Relaxed structures from a DFT study of interstitial H near the interface of HfO2 on Ge(001)

They can include metastable forms and reference structures, such as a clean host or a free molecule. Learned potentials proposed many of the starting structures, and made any amorphous part.

A periodic cell (Ge88H5Hf37O86, charge -1), relaxed in r2SCAN:
216
Lattice="11.3521 0 0 0 11.3521 0 -0.0988 -0.4446 27.7928" pbc="T T T"
Ge 10.981 8.787 0.407
Ge 0.434 2.422 0.457
Ge 8.116 5.466 0.533
Ge 5.831 7.904 0.515
Ge 5.087 3.163 0.649
Ge 3.316 4.943 0.621
Ge 2.659 11.333 0.623
Ge 8.665 0.008 0.673
Ge 9.771 6.997 1.666
Ge 7.032 9.767 1.726
Ge 1.476 4.065 1.946
Ge 4.166 6.83 1.939
Ge 1.238 9.841 1.935
Ge 4.175 1.331 1.959
Ge 10.075 1.402 2.014
Ge 6.887 4.042 2.047
Ge 11.265 5.581 3.137
Ge 2.732 8.368 3.227
Ge 8.447 8.393 3.247
Ge 5.628 11.179 3.229
Ge 8.481 2.721 3.34
Ge 2.77 2.658 3.47
Ge 5.61 5.565 3.465
Ge 11.321 11.241 3.469
Ge 7.056 1.229 4.7
Ge 9.879 4.205 4.696
Ge 1.328 6.942 4.662
Ge 4.171 9.788 4.671
Ge 4.191 4.116 4.832
Ge 7.048 7.028 4.772
Ge 9.837 9.785 4.757
Ge 1.37 1.283 4.892
Ge 5.664 2.681 6.149
Ge 11.302 8.371 6.12
Ge 11.281 2.777 6.176
Ge 2.74 5.561 6.154
Ge 8.487 5.614 6.157
Ge 5.604 8.44 6.151
Ge 2.838 11.209 6.192
Ge 8.437 11.215 6.175
Ge 4.252 1.294 7.604
Ge 9.853 1.321 7.574
Ge 1.355 4.167 7.621
Ge 7.062 4.151 7.553
Ge 4.168 6.997 7.555
Ge 9.899 7.002 7.605
Ge 1.366 9.79 7.559
Ge 7.018 9.83 7.617
Ge 5.615 5.579 8.95
Ge 5.656 -0.084 9.05
Ge 11.306 -0.106 8.95
Ge 2.848 2.768 8.981
Ge 8.479 2.772 9.005
Ge 11.315 5.607 9.028
Ge 2.761 8.392 9.008
Ge 8.517 8.47 9.006
Ge 1.387 1.319 10.328
Ge 7.06 7.005 10.337
Ge 9.923 4.168 10.441
Ge 4.173 9.834 10.401
Ge 7.083 1.362 10.45
Ge 4.23 4.196 10.457
Ge 1.325 7.037 10.489
Ge 9.93 9.881 10.491
Ge 5.659 8.439 11.743
Ge 2.736 -0.091 11.791
Ge 0.04 2.717 11.793
Ge 2.751 5.613 11.847
Ge 8.49 5.649 11.787
Ge 8.604 0.062 11.882
Ge 5.687 2.778 11.865
Ge 0.007 8.521 11.985
Ge 4.134 1.357 13.149
Ge 7.061 9.97 13.095
Ge 4.188 7.061 13.182
Ge 7.252 4.096 13.261
Ge 1.345 4.17 13.273
Ge 9.881 7.03 13.315
Ge 10.073 1.409 13.431
Ge 1.417 9.991 13.483
Ge 5.848 5.717 14.32
Ge 5.529 -0.1 14.455
Ge 10.868 5.177 14.516
Ge 8.203 8.398 14.539
Ge 9.205 3.348 14.637
Ge 3.245 8.851 14.619
Ge 2.725 2.65 14.661
O 6.763 7.268 14.768
Ge 0.34 0.342 15.024
O 4.484 10.042 15.338
H 3.079 5.745 15.37
H 6.306 0.626 15.566
O 1.635 1.53 15.691
O 3.888 3.249 15.791
H -0.014 5.497 15.924
O 5.679 5.369 16.067
O 2.718 8.431 16.235
O 2.892 5.673 16.309
O 8.07 8.785 16.293
O 8.987 2.974 16.408
O 10.832 -0.044 16.548
O 8.448 5.893 16.683
Hf 6.63 7.121 16.902
O 0.051 8.126 17.104
O 8.057 0.486 17.299
O 4.317 0.648 17.404
O 4.992 8.014 17.4
O 5.921 3.065 17.458
Hf 7.677 4.185 17.534
Hf 4.179 4.374 17.486
Hf 1.812 7.09 17.501
O 2.103 10.61 17.51
Hf 4.096 9.794 17.587
Hf 2.417 1.238 17.895
O 2.33 3.294 17.919
O 0.298 5.756 17.93
Hf 6.239 1.127 17.954
Hf 9.815 1.594 18.074
Hf 8.158 9.918 18.107
O 6.111 10.315 18.075
Hf 9.875 6.908 18.201
Hf 0.226 9.98 18.153
O 6.048 5.556 18.42
O 7.745 7.679 18.555
O 0.506 1.116 18.687
O 2.947 5.685 18.738
O 10.584 3.426 18.836
O 9.855 8.883 18.822
O 8.151 2.583 18.904
O 9.725 -0.195 18.981
O 8.569 5.174 19.034
O 1.916 8.386 18.989
Hf 1.022 4.263 19.125
O 4 9.907 19.625
O 4.304 3.706 19.74
O 5.791 0.947 19.871
O 2.865 1.086 19.873
Hf 6.955 6.42 19.984
O 10.343 6.648 20.076
O 7.695 10.12 20.088
O 0.557 10.278 20.136
Hf 9.203 3.774 20.481
O 6.018 8.12 20.536
O 1.318 2.943 20.72
Hf 3.488 5.44 20.731
Hf 5.755 10.219 20.669
Hf 0.885 0.94 20.848
O 10.201 1.761 20.847
O 1.385 5.471 20.827
Hf 2.429 9.113 20.836
Hf 4.449 2.069 20.876
Hf 9.518 10.257 20.952
O 7.97 5.302 21.329
O 3.393 7.342 21.309
O 5.454 5.745 21.433
O 10.585 4.471 21.759
Hf 10.957 6.696 21.929
O 9.462 8.499 21.94
O 8.165 2.956 22.127
O 4.15 9.516 22.108
O 1.978 10.863 22.091
O 0.893 8.34 22.163
O 10.826 -0.2 22.344
O 8.327 0.044 22.274
O 5.444 0.284 22.262
O 5.401 3.119 22.437
O 3.14 4.364 22.413
Hf 5.184 7.715 22.404
O 3.258 1.735 22.481
Hf 1.1 3.982 22.495
Hf 6.813 4.473 22.737
Hf 9.617 1.67 22.818
O 6.729 9.196 22.75
O 0.363 2.085 23.196
Hf 3.651 -0.127 23.354
O 0.849 5.799 23.444
O 6.798 6.641 23.382
O 9.59 6.394 23.45
Hf 0.588 9.862 23.491
Hf 8.375 8.124 23.701
Hf 6.831 -0.216 23.799
Hf 3.901 3.173 23.934
O 4.627 7.471 24.334
O 2.394 9.909 24.403
O 9.553 3.216 24.479
O 1.898 3.684 24.532
O 10.312 9.041 24.474
O 8.871 0.798 24.578
O 6.464 1.651 24.735
O 7.387 4.423 24.707
O 4.894 4.714 24.741
O 5.009 10.407 24.659
O 3.08 1.393 24.914
O 0.113 -0.016 25.044
O 7.909 9.75 24.954
Hf 1.112 1.779 25.14
Hf 9.368 5.272 25.11
Hf 6.064 6.268 25.319
Hf 1.508 5.716 25.392
O 8.123 6.885 25.507
Hf 8.05 2.426 25.605
Hf 3.693 8.859 25.591
Hf 9.628 10.583 25.622
O 2.21 7.508 25.713
O 11.046 5.646 26.083
O -0.031 2.529 26.624
O 5.229 7.772 26.652
O 2.641 4.85 26.824
O 8.576 4.053 26.944
H 0.143 7.974 26.858
O 8.411 0.577 26.991
H 5.477 2.331 27.029
O 3.412 9.889 27.284
O 1.516 0.757 27.555
O 6.633 5.984 27.591
O 9.77 9.748 27.577

A periodic cell (Ge88H5Hf37O86, net moment 1 μB), relaxed in r2SCAN:
216
Lattice="11.3521 0 0 0 11.3521 0 -0.0988 -0.4446 27.7928" pbc="T T T"
Ge 11.011 8.816 0.403
Ge 0.444 2.432 0.457
Ge 8.141 5.488 0.533
Ge 5.854 7.929 0.516
Ge 2.68 0.003 0.636
Ge 3.345 4.965 0.602
Ge 8.697 0.027 0.658
Ge 5.128 3.189 0.664
Ge 9.801 7.022 1.659
Ge 7.064 9.79 1.718
Ge 1.499 4.087 1.926
Ge 4.188 6.856 1.936
Ge 1.269 9.862 1.946
Ge 4.203 1.353 1.96
Ge 10.094 1.42 2.018
Ge 6.926 4.069 2.059
Ge 11.29 5.595 3.13
Ge 2.755 8.383 3.243
Ge 8.473 8.41 3.243
Ge 5.656 11.197 3.224
Ge 8.508 2.736 3.354
Ge 2.791 2.68 3.459
Ge 5.63 5.585 3.467
Ge -0.01 11.258 3.475
Ge 7.081 1.24 4.702
Ge 9.915 4.222 4.704
Ge 1.349 6.95 4.663
Ge 4.207 9.809 4.677
Ge 4.214 4.126 4.827
Ge 7.076 7.044 4.772
Ge 9.864 9.794 4.757
Ge 1.399 1.305 4.891
Ge 5.682 2.688 6.148
Ge 2.764 5.568 6.15
Ge 11.32 8.373 6.123
Ge 11.307 2.785 6.188
Ge 8.506 5.622 6.162
Ge 5.631 8.444 6.161
Ge 2.857 11.219 6.199
Ge 8.464 11.221 6.173
Ge 4.278 1.302 7.612
Ge 9.878 1.323 7.574
Ge 1.387 4.181 7.624
Ge 7.083 4.151 7.551
Ge 4.194 6.995 7.554
Ge 9.922 7.005 7.613
Ge 1.387 9.79 7.557
Ge 7.056 9.834 7.618
Ge -0.031 -0.117 8.953
Ge 2.859 2.763 8.992
Ge 8.496 2.767 9.002
Ge -0.021 5.599 9.039
Ge 5.63 5.567 8.951
Ge 2.781 8.386 9.001
Ge 8.53 8.458 9.024
Ge 5.688 -0.089 9.051
Ge 1.394 1.313 10.329
Ge 7.075 6.985 10.343
Ge 9.938 4.154 10.442
Ge 4.207 9.818 10.38
Ge 7.113 1.356 10.456
Ge 4.251 4.186 10.464
Ge 1.352 7.031 10.49
Ge 9.949 9.875 10.501
Ge 2.776 -0.099 11.75
Ge 5.663 8.406 11.743
Ge 0.024 2.682 11.81
Ge 8.505 5.625 11.792
Ge 8.612 0.041 11.908
Ge 5.705 2.762 11.875
Ge 2.75 5.578 11.859
Ge 0.008 8.485 11.992
Ge 4.154 1.33 13.145
Ge 7.072 9.926 13.092
Ge 4.208 7.013 13.187
Ge 1.337 4.127 13.278
Ge 7.288 4.067 13.268
Ge 9.897 6.99 13.334
Ge 1.46 9.973 13.4
Ge 10.075 1.378 13.474
Ge 5.87 5.668 14.333
Ge 5.522 -0.159 14.449
Ge 10.868 5.128 14.541
Ge 8.206 8.351 14.539
Ge 3.217 8.789 14.595
Ge 2.711 2.589 14.651
Ge 9.197 3.306 14.724
O 6.752 7.244 14.762
Ge 0.341 0.216 14.999
O 4.444 9.991 15.296
H 3.044 5.64 15.351
H 6.304 0.565 15.562
O 1.62 1.433 15.648
O 3.868 3.241 15.755
H -0.003 5.466 15.94
O 5.728 5.309 16.078
O 2.631 8.421 16.193
O 2.913 5.657 16.3
O 8.084 8.775 16.274
O 8.92 2.992 16.483
O 10.888 11.027 16.467
O 8.428 5.906 16.706
Hf 6.592 7.127 16.902
O 0.009 8.05 17.109
O 4.267 0.623 17.367
O 4.911 7.968 17.356
O 8.083 0.55 17.462
O 5.869 3.03 17.478
Hf 4.151 4.341 17.493
Hf 1.799 7.045 17.482
O 2.089 10.581 17.534
Hf 7.595 4.193 17.554
Hf 4.072 9.772 17.565
Hf 6.173 1.077 17.94
Hf 2.364 1.208 17.883
O 2.327 3.27 17.891
O 0.284 5.729 17.931
O 6.116 10.294 17.878
Hf 0.217 9.869 18.119
Hf 8.162 9.901 18.086
Hf 9.835 6.839 18.228
Hf 9.722 1.649 18.419
O 5.951 5.57 18.428
O 7.662 7.713 18.549
O 0.463 1.218 18.665
O 2.904 5.652 18.736
O 10.523 3.555 18.913
O 9.834 8.788 18.892
O 9.792 -0.298 18.996
O 8.075 2.726 19.04
O 8.439 5.255 19.04
O 1.916 8.341 18.964
Hf 1.026 4.242 19.123
O 4.031 9.893 19.611
O 4.262 3.699 19.753
O 5.737 0.894 19.855
O 2.836 1.077 19.864
Hf 6.871 6.447 19.987
O 7.635 10.14 20.039
O 10.278 6.44 20.12
O 0.695 10.299 20.066
Hf 9.178 3.983 20.516
O 5.971 8.138 20.564
O 10.093 1.739 20.71
O 1.274 2.933 20.728
Hf 3.453 5.444 20.736
Hf 5.731 10.222 20.744
Hf 0.874 0.922 20.826
O 1.35 5.451 20.835
Hf 2.421 9.139 20.797
Hf 4.426 2.06 20.872
Hf 9.44 10.223 20.951
O 3.355 7.347 21.308
O 7.912 5.407 21.38
O 5.403 5.755 21.459
O 10.551 4.448 21.905
O 9.415 8.469 21.918
Hf 10.958 6.69 21.951
O 8.146 3.029 22.121
O 0.855 8.362 22.118
O 4.111 9.526 22.118
O 1.953 10.884 22.106
O 8.275 0.059 22.248
O 10.792 -0.201 22.258
O 5.407 0.306 22.289
O 5.384 3.108 22.427
O 3.123 4.371 22.418
Hf 5.129 7.718 22.426
O 3.229 1.747 22.476
Hf 1.08 3.973 22.502
Hf 9.568 1.696 22.745
O 6.69 9.226 22.74
Hf 6.762 4.492 22.765
O 0.321 2.063 23.152
Hf 3.617 -0.116 23.375
O 0.875 5.83 23.449
O 6.768 6.675 23.404
O 9.6 6.427 23.476
Hf 0.572 9.878 23.456
Hf 8.352 8.129 23.704
Hf 6.801 -0.2 23.82
Hf 3.884 3.18 23.916
O 4.588 7.469 24.356
O 10.288 9.062 24.435
O 2.371 9.883 24.396
O 8.883 0.818 24.532
O 9.562 3.231 24.479
O 1.864 3.679 24.523
O 6.474 1.664 24.749
O 7.395 4.44 24.721
O 4.928 4.724 24.658
O 4.987 10.42 24.671
O 3.04 1.39 24.905
O 0.108 -0.019 25.011
O 7.893 9.767 24.95
Hf 1.072 1.788 25.108
Hf 9.373 5.28 25.111
Hf 6.063 6.28 25.328
Hf 1.51 5.725 25.395
O 8.114 6.898 25.51
Hf 8.072 2.439 25.601
Hf 3.671 8.864 25.608
Hf 9.624 10.601 25.595
O 2.196 7.512 25.774
O 11.054 5.641 26.095
O -0.05 2.507 26.622
O 5.237 7.789 26.657
O 2.708 4.833 26.783
H 0.19 8.006 26.861
O 8.437 0.593 26.973
H 5.523 2.355 27.045
O 8.591 4.066 26.95
O 3.422 9.906 27.297
O 1.517 0.758 27.576
O 6.643 5.997 27.604
O 9.8 9.772 27.563

A periodic cell (Ge88H5Hf37O86, charge +1), relaxed in r2SCAN:
216
Lattice="11.3521 0 0 0 11.3521 0 -0.0988 -0.4446 27.7928" pbc="T T T"
Ge 11.073 8.841 0.394
Ge 0.406 2.491 0.468
Ge 8.189 5.536 0.517
Ge 5.886 7.971 0.492
Ge 8.741 0.031 0.648
Ge 2.705 0.07 0.588
Ge 5.149 3.253 0.653
Ge 3.342 5.026 0.663
Ge 9.847 7.061 1.643
Ge 7.091 9.824 1.699
Ge 4.23 1.399 1.931
Ge 1.496 4.119 1.948
Ge 4.23 6.92 1.944
Ge 1.311 9.925 1.927
Ge 10.103 1.437 2.03
Ge 6.962 4.121 2.035
Ge 11.31 5.641 3.133
Ge 2.779 8.437 3.238
Ge 8.501 8.441 3.217
Ge 5.68 11.241 3.192
Ge 8.517 2.769 3.345
Ge 2.802 2.696 3.443
Ge 5.662 5.619 3.455
Ge 0.014 11.285 3.47
Ge 7.089 1.276 4.686
Ge 9.929 4.26 4.683
Ge 1.371 7 4.653
Ge 7.106 7.079 4.748
Ge 9.881 9.823 4.735
Ge 4.238 9.862 4.659
Ge 4.229 4.157 4.793
Ge 1.417 1.334 4.879
Ge 5.68 2.717 6.127
Ge 2.788 5.604 6.119
Ge 8.519 5.648 6.14
Ge 11.328 8.408 6.112
Ge 5.646 8.469 6.129
Ge 8.478 11.25 6.143
Ge 11.312 2.817 6.155
Ge 2.863 11.241 6.185
Ge 9.887 1.358 7.537
Ge 7.091 4.18 7.513
Ge 4.208 7.032 7.528
Ge 1.396 9.82 7.545
Ge 4.273 1.33 7.59
Ge 1.398 4.214 7.573
Ge 9.931 7.029 7.589
Ge 7.069 9.858 7.575
Ge -0.024 -0.072 8.923
Ge 5.648 5.596 8.911
Ge 5.672 -0.096 9.005
Ge 2.818 2.773 8.962
Ge 8.493 2.79 8.96
Ge 0 5.622 9.002
Ge 2.785 8.407 8.981
Ge 8.513 8.463 8.991
Ge 1.378 1.338 10.35
Ge 7.061 7.014 10.334
Ge 7.095 1.361 10.375
Ge 4.221 4.224 10.372
Ge 9.95 4.172 10.385
Ge 4.209 9.83 10.365
Ge 9.95 9.894 10.419
Ge 1.362 7.045 10.466
Ge 2.781 -0.083 11.741
Ge 5.606 2.732 11.738
Ge 8.563 5.664 11.73
Ge 5.612 8.382 11.749
Ge 8.542 -0.005 11.812
Ge -0.01 2.734 11.825
Ge 2.763 5.573 11.833
Ge -0.018 8.506 11.923
Ge 7.154 4.132 13.02
Ge 7.038 9.904 13.054
Ge 4.136 1.36 13.155
Ge 4.176 6.985 13.226
Ge 1.373 4.144 13.274
Ge 9.894 7.05 13.299
Ge 1.478 9.92 13.331
Ge 10.082 1.229 13.372
Ge 5.863 5.661 14.314
Ge 5.502 -0.17 14.415
Ge 8.616 2.821 14.46
Ge 8.189 8.373 14.53
Ge 0.004 5.63 14.579
Ge 3.184 8.741 14.629
Ge 2.626 2.541 14.689
O 6.774 7.219 14.684
Ge 0.308 0.05 14.955
H 1.02 6.619 15.137
O 4.381 10.015 15.221
H 6.317 0.513 15.535
O 1.476 1.352 15.534
H 10.6 4.862 15.646
O 5.871 5.192 16.009
O 3.555 2.857 16.106
O 8.582 3.041 16.151
O 2.586 8.466 16.226
O 8 8.815 16.238
O 3.059 5.641 16.371
O 10.876 10.8 16.368
O 8.46 5.938 16.683
Hf 6.585 7.126 16.85
O 0.004 7.927 17.047
O 4.955 8.066 17.18
O 4.329 0.551 17.354
Hf 1.839 6.895 17.419
O 8.111 0.503 17.497
O 5.768 3.021 17.501
Hf 7.453 4.211 17.492
O 2.081 10.645 17.529
Hf 3.977 4.379 17.563
Hf 4.028 9.814 17.567
Hf 2.425 1.299 17.766
O 0.264 5.62 17.84
Hf 6.225 1.104 17.981
O 2.188 3.325 18.107
Hf 0.255 9.707 18.079
Hf 9.849 6.708 18.173
Hf 8.174 9.814 18.164
O 6.113 10.287 18.166
O 5.857 5.604 18.354
O 7.58 7.725 18.519
O 0.496 1.181 18.606
Hf 9.752 1.525 18.577
O 8.032 2.721 18.927
O 10.455 3.471 18.945
O 2.79 5.666 18.896
O 1.872 8.318 18.897
O 9.847 8.6 18.853
O 9.86 10.873 18.9
O 8.322 5.267 18.976
Hf 0.891 4.302 19.282
O 3.957 9.884 19.579
O 2.886 1.116 19.78
O 5.763 0.967 19.874
O 4.255 3.75 19.867
Hf 6.784 6.449 19.939
O 10.287 6.095 20.14
O 0.628 10.217 20.073
O 7.731 10.177 20.132
Hf 9.085 4.044 20.463
O 5.954 8.163 20.516
O 10.066 1.407 20.633
Hf 5.735 10.239 20.599
Hf 1 0.859 20.711
O 1.244 2.886 20.807
Hf 2.422 9.095 20.76
Hf 4.443 2.086 20.919
Hf 3.41 5.425 20.852
O 1.268 5.448 21.015
Hf 9.553 10.364 20.994
O 7.877 5.466 21.339
O 3.354 7.35 21.334
O 5.382 5.774 21.465
O 10.466 3.99 21.919
Hf 10.988 6.717 21.936
O 9.523 8.546 21.901
O 8.071 3.027 22.026
O 4.177 9.548 22.048
O 2.022 10.838 22.015
O 0.892 8.309 22.129
O 5.43 0.326 22.234
O 10.903 -0.155 22.36
O 8.364 0.137 22.361
Hf 5.163 7.757 22.41
O 3.209 1.754 22.48
O 5.354 3.15 22.518
O 3.062 4.397 22.545
Hf 1.032 3.894 22.616
Hf 9.655 1.84 22.749
O 6.751 9.215 22.726
Hf 6.793 4.504 22.753
Hf 3.65 -0.119 23.314
O 0.353 2.043 23.356
O 9.552 6.43 23.372
O 6.767 6.692 23.383
O 0.673 5.732 23.517
Hf 0.61 9.861 23.457
Hf 8.383 8.185 23.657
Hf 6.806 -0.2 23.753
Hf 3.865 3.208 23.995
O 4.593 7.477 24.332
O 2.444 9.862 24.312
O 9.539 3.388 24.414
O 10.333 9.05 24.435
O 9.282 0.965 24.611
O 5.011 10.423 24.629
O 6.713 1.619 24.746
O 1.865 3.682 24.658
O 7.374 4.536 24.717
O 4.86 4.722 24.843
O 3.108 1.39 24.923
O 7.975 9.871 24.899
O 0.294 -0.146 25.125
Hf 9.37 5.371 25.073
Hf 1.129 1.72 25.221
Hf 6.074 6.295 25.3
Hf 1.456 5.73 25.439
O 8.13 6.988 25.475
Hf 8.251 2.429 25.636
Hf 3.682 8.867 25.567
Hf 9.721 10.621 25.585
O 2.184 7.526 25.709
O 11.006 5.729 26.157
O 11.177 2.465 26.633
O 5.244 7.816 26.649
O 8.627 4.115 26.945
O 2.589 4.932 26.91
H 0.288 8.054 26.864
O 8.499 0.596 26.98
H 5.528 2.413 27.036
O 3.395 9.953 27.242
O 1.567 0.891 27.574
O 6.697 6.057 27.613
O 9.853 9.782 27.581

A periodic cell (Ge88H5Hf37O86, charge -1), relaxed in r2SCAN:
216
Lattice="11.3521 0 0 0 11.3521 0 -0.0988 -0.4446 27.7928" pbc="T T T"
Ge 11.072 8.848 0.393
Ge 0.42 2.481 0.481
Ge 8.195 5.54 0.521
Ge 5.887 7.97 0.484
Ge 8.745 0.035 0.644
Ge 2.716 0.059 0.598
Ge 3.356 5.029 0.649
Ge 5.159 3.251 0.658
Ge 9.854 7.063 1.649
Ge 7.101 9.819 1.701
Ge 4.244 1.393 1.937
Ge 1.512 4.119 1.944
Ge 4.243 6.913 1.95
Ge 1.317 9.916 1.935
Ge 10.113 1.426 2.036
Ge 6.972 4.119 2.043
Ge 11.323 5.637 3.14
Ge 2.789 8.427 3.249
Ge 8.509 8.438 3.23
Ge 5.694 11.235 3.204
Ge 2.818 2.698 3.449
Ge 8.529 2.762 3.352
Ge 5.672 5.614 3.469
Ge 0.026 11.278 3.484
Ge 7.106 1.266 4.701
Ge 9.946 4.249 4.692
Ge 1.385 6.989 4.669
Ge 4.25 9.851 4.669
Ge 4.244 4.148 4.812
Ge 7.119 7.07 4.766
Ge 9.894 9.815 4.753
Ge 1.433 1.33 4.889
Ge 5.699 2.705 6.148
Ge 2.799 5.59 6.144
Ge -0.013 8.394 6.133
Ge 5.659 8.463 6.149
Ge -0.023 2.81 6.175
Ge 8.538 5.633 6.154
Ge 2.881 11.234 6.198
Ge 8.493 11.239 6.168
Ge 7.119 4.161 7.538
Ge 4.296 1.312 7.612
Ge 9.901 1.354 7.562
Ge 1.414 4.197 7.608
Ge 4.228 7.016 7.55
Ge 9.948 7.006 7.611
Ge 1.411 9.812 7.56
Ge 7.085 9.843 7.606
Ge -0.007 -0.078 8.943
Ge 5.676 5.58 8.934
Ge 5.706 -0.092 9.041
Ge 2.854 2.757 8.993
Ge 8.51 2.772 9.008
Ge 0 5.593 9.037
Ge 2.799 8.394 8.998
Ge 8.53 8.438 9.018
Ge 1.391 1.339 10.374
Ge 4.29 4.184 10.405
Ge 9.962 4.155 10.448
Ge 7.1 6.97 10.378
Ge 4.233 9.816 10.377
Ge 9.95 9.894 10.429
Ge 7.118 1.347 10.45
Ge 1.375 7.022 10.48
Ge 2.797 -0.103 11.748
Ge 2.807 5.54 11.815
Ge 8.513 5.568 11.831
Ge 5.63 8.357 11.761
Ge 8.61 0.008 11.882
Ge -0.034 2.664 11.879
Ge 5.717 2.784 11.857
Ge -0.021 8.501 11.911
Ge 4.167 1.349 13.144
Ge 7.05 9.896 13.054
Ge 1.385 4.135 13.245
Ge 4.213 6.934 13.232
Ge 7.368 3.952 13.306
Ge 9.89 7.037 13.287
Ge 1.469 9.91 13.324
Ge 9.933 1.377 13.507
Ge 5.918 5.578 14.291
Ge 5.493 -0.205 14.418
Ge 0.271 5.876 14.477
H 1.355 6.978 14.53
Ge 8.176 8.344 14.532
Ge 3.165 8.695 14.618
Ge 2.63 2.524 14.659
O 6.775 7.176 14.703
Ge 0.23 0.087 14.851
Ge 9.389 3.446 14.873
O 4.374 9.967 15.22
O 1.475 1.329 15.499
H 6.297 0.448 15.559
H -0.056 5.422 15.882
O 5.792 5.188 16.025
O 3.523 2.846 16.111
O 2.578 8.463 16.246
O 7.984 8.774 16.252
O 10.875 10.782 16.297
O 2.961 5.632 16.364
O 8.889 2.919 16.559
O 8.426 5.867 16.689
Hf 6.545 7.074 16.849
O -0.054 7.919 17.034
O 4.935 8.037 17.2
O 4.261 0.507 17.294
O 7.991 0.481 17.448
Hf 1.777 6.901 17.43
O 5.779 2.998 17.482
Hf 7.498 4.136 17.5
Hf 3.959 4.403 17.53
Hf 3.961 9.775 17.541
O 2.026 10.638 17.547
Hf 2.363 1.308 17.679
Hf 6.123 1.061 17.921
O 0.201 5.651 17.946
Hf 0.186 9.731 18.016
O 2.163 3.332 18.085
Hf 8.118 9.816 18.134
Hf 9.773 6.732 18.219
O 6.052 10.244 18.194
Hf 9.66 1.599 18.406
O 5.796 5.593 18.378
O 0.444 1.228 18.54
O 7.584 7.673 18.519
O 9.799 10.936 18.775
O 2.763 5.679 18.885
O 1.818 8.326 18.895
O 9.808 8.648 18.868
O 10.418 3.48 19.005
O 8.282 5.227 18.996
O 7.995 2.686 19.052
Hf 0.869 4.258 19.28
O 3.91 9.876 19.563
O 2.833 1.124 19.718
O 5.694 0.952 19.829
O 4.207 3.759 19.84
Hf 6.743 6.414 19.936
O 0.503 10.225 20.054
O 7.72 10.185 20.114
O 10.171 6.177 20.191
Hf 9.016 3.99 20.493
O 5.934 8.149 20.501
Hf 0.941 0.869 20.629
O 10.071 1.356 20.599
Hf 5.713 10.228 20.554
Hf 2.381 9.102 20.739
O 1.239 2.882 20.823
Hf 3.367 5.437 20.835
Hf 4.38 2.079 20.853
Hf 9.575 10.403 20.903
O 1.204 5.451 21.003
O 3.313 7.361 21.32
O 7.794 5.401 21.354
O 5.325 5.78 21.481
O 10.428 3.907 21.921
Hf 10.957 6.765 21.927
O 9.528 8.592 21.896
O 4.151 9.546 22.027
O 1.991 10.848 21.963
O 8.039 2.994 22.101
O 0.884 8.329 22.131
O 5.415 0.316 22.198
O 8.352 0.136 22.34
O 10.876 -0.14 22.365
O 5.316 3.126 22.449
Hf 5.141 7.76 22.395
O 3.199 1.746 22.461
O 3.014 4.393 22.518
Hf 0.987 3.897 22.622
Hf 9.666 1.816 22.719
O 6.729 9.22 22.707
Hf 6.727 4.478 22.793
Hf 3.635 -0.126 23.271
O 9.523 6.45 23.346
O 0.354 2.043 23.379
O 6.764 6.706 23.37
Hf 0.583 9.885 23.443
O 0.622 5.73 23.527
Hf 8.372 8.22 23.62
Hf 6.803 -0.169 23.703
Hf 3.848 3.196 23.936
O 4.592 7.49 24.326
O 2.424 9.879 24.293
O 9.588 3.421 24.441
O 10.321 9.062 24.435
O 9.271 0.989 24.603
O 4.99 10.43 24.604
O 6.708 1.644 24.717
O 1.867 3.697 24.656
O 7.411 4.536 24.745
O 4.942 4.725 24.664
O 3.105 1.399 24.904
O 7.959 9.897 24.871
O 0.279 -0.135 25.132
Hf 9.393 5.394 25.054
Hf 1.132 1.725 25.223
Hf 6.097 6.317 25.279
Hf 1.455 5.74 25.432
O 8.125 7.007 25.46
Hf 3.682 8.891 25.542
Hf 8.25 2.475 25.606
Hf 9.699 10.642 25.576
O 2.18 7.538 25.676
O 11.015 5.748 26.174
O 11.204 2.477 26.65
O 5.241 7.817 26.639
O 2.66 4.965 26.875
H 0.295 8.063 26.866
O 8.495 0.6 26.976
H 5.537 2.419 27.036
O 8.647 4.117 26.96
O 3.397 9.95 27.235
O 1.578 0.879 27.585
O 6.702 6.056 27.604
O 9.851 9.784 27.57
